Computed values

1. Mg1 Rh2 Si1 in P4/mmm, tetragonal, neutral vacancy on the Mg sublattice (VMg), 32-atom supercell: r2SCAN meta-GGA (remark: doubtful: the result may have an error that comes from the set-up or the analysis) average outward displacement of the defect's nearest neighbors -0.011 Å
2. RhCoZnGa in F-43m, neutral Ga-on-Rh antisite, 32-atom cell: r2SCAN meta-GGA average outward displacement of the defect's nearest neighbors 0.065 Å, largest atomic shift in the host crystal 0.095 Å
3. rubidium hexafluorobismuthate (RbBiF₆) in R-3, rhombohedral, neutral vacancy on the F sublattice (VF), 24-atom supercell: HSE06 hybrid DFT average outward displacement of the defect's nearest neighbors 0.180 Å, largest atomic shift in the host crystal 0.593 Å
4. Zn4S3Se in Cm, neutral S vacancy (site 1 of 6), 32-atom cell: HSE06 hybrid DFT average outward displacement of the defect's nearest neighbors -0.100 Å, largest atomic shift in the host crystal 0.689 Å
5. Mo4SSe4Te3 in Cm, neutral Se vacancy (site 2 of 4), 24-atom cell: r²SCAN+rVV10 average outward displacement of the defect's nearest neighbors -0.021 Å, largest atomic shift in the host crystal 0.088 Å
6. Ga6AlBAs8 in Pm, neutral Al-on-Ga antisite (site 5 of 6), 64-atom cell: r2SCAN meta-GGA average outward displacement of the defect's nearest neighbors -0.001 Å, largest atomic shift in the host crystal 0.004 Å
7. Co1 H3 Sc1 in Cmcm, orthorhombic, neutral vacancy on the Sc sublattice (VSc), 40-atom supercell: DFT (PBEsol) average outward displacement of the defect's nearest neighbors -0.106 Å, largest atomic shift in the host crystal 0.192 Å
8. ordered PbSn₄Se₂.₅Te₂.₅ in P1, triclinic, neutral Se-on-Te antisite defect (SeTe) (site 1 of 5), 40-atom supercell: r2SCAN meta-GGA average outward displacement of the defect's nearest neighbors -0.071 Å, largest atomic shift in the host crystal 0.152 Å
9. Ga1 Nb5 Sn2 in C2/c, monoclinic, neutral vacancy on the Nb sublattice (VNb) (15-fold site), 32-atom supercell: DFT (PBEsol) average outward displacement of the defect's nearest neighbors -0.001 Å, largest atomic shift in the host crystal 0.209 Å
10. Al1 Ga5 In1 Sb7 in Cm, monoclinic, neutral vacancy on the Ga sublattice (VGa) (site 5 of 5), 42-atom supercell: DFT (PBEsol) average outward displacement of the defect's nearest neighbors -0.334 Å, largest atomic shift in the host crystal 0.389 Å
11. Ge4 Sn3 in Cm, monoclinic, neutral Ge-on-Sn antisite defect (GeSn) (site 1 of 6), 42-atom supercell: r2SCAN meta-GGA average outward displacement of the defect's nearest neighbors -0.134 Å, largest atomic shift in the host crystal 0.176 Å
12. La4 Ni3 Sb8 in P-4m2, tetragonal, neutral vacancy on the Sb sublattice (VSb) (site 3 of 4), 30-atom supercell: r2SCAN meta-GGA average outward displacement of the defect's nearest neighbors 0.189 Å, largest atomic shift in the host crystal 0.269 Å
13. Cr6 In1 Si1 in Pm-3, cubic, neutral Si-on-In antisite defect (SiIn), 32-atom supercell: r2SCAN meta-GGA average outward displacement of the defect's nearest neighbors -0.108 Å, largest atomic shift in the host crystal 0.109 Å
14. MgInBi in F-43m, neutral In vacancy, 24-atom cell: r2SCAN meta-GGA average outward displacement of the defect's nearest neighbors -0.278 Å, largest atomic shift in the host crystal 0.278 Å
15. Mg1 Se2 Te1 Zn2 in P2₁, monoclinic, neutral vacancy on the Te sublattice (VTe), 24-atom supercell: r2SCAN meta-GGA average outward displacement of the defect's nearest neighbors -0.086 Å, largest atomic shift in the host crystal 1.175 Å
16. Rb1 Sc5 Te8 in C2/m, monoclinic, neutral vacancy on the Te sublattice (VTe) (site 1 of 4), 28-atom supercell: r2SCAN meta-GGA average outward displacement of the defect's nearest neighbors 0.104 Å, largest atomic shift in the host crystal 0.245 Å